First-principles data

Crystal	Symmetry	System	Functional	Result
cubic Zn<sub>3</sub>Ni<sub>4</sub>Ge<sub>5</sub>	No. 215	wavelength: 633, thickness: 10	DFT (PBEsol)	colour coordinate b* 9; chroma 9; planar-surface α<sub>s</sub> 31 %; daylight transmittance at a film thickness of 10 nm 30 %; width of the hyperbolic energy window 0.00 eV; absolute reflectance anisotropy between polarizations at 633 nm 0 points
rhombohedral Zr<sub>2</sub>Hf<sub>2</sub>CN<sub>3</sub>	No. 166	wavelength: 800, thickness: 10	DFT (PBEsol)	colour coordinate b* 52; chroma 52; planar-surface α<sub>s</sub> 26 %; daylight transmittance at a film thickness of 10 nm 73 %; width of the hyperbolic energy window 0.00 eV; absolute reflectance anisotropy between polarizations at 800 nm 2 points
B2 CuY	-	wavelength: 555, thickness: 10	DFT (PBEsol)	colour coordinate b* 8; chroma 8; planar-surface α<sub>s</sub> 40 %; daylight transmittance at a film thickness of 10 nm 45 %; width of the hyperbolic energy window 0.00 eV; absolute reflectance anisotropy between polarizations at 555 nm 0 points
CaPdP	P63/mmc	wavelength: 620, thickness: 10	r2SCAN meta-GGA	colour coordinate b* 9; chroma 10; planar-surface α<sub>s</sub> 46 %; daylight transmittance at a film thickness of 10 nm 42 %; width of the hyperbolic energy window 0.66 eV; absolute reflectance anisotropy between polarizations at 620 nm 16 points
Sr3PbN	Pm-3m	wavelength: 633, thickness: 10	DFT (PBE)	colour coordinate b* -11; chroma 12; planar-surface α<sub>s</sub> 65 %; light transmittance τ<sub>v</sub> for a 10-nm-thick layer 57 %; width of the hyperbolic energy window 0.00 eV